PBEsol+DMFT gives a Sb_Nb center (next to 4 C and 2 N) in Ti3NbC2N2 (space group Pm, No. 6) (site fraction 1/4) a largest lasting moment of a d shell in the paramagnet of 0.107 μB and a largest instantaneous moment of a d shell of 1.645 μB.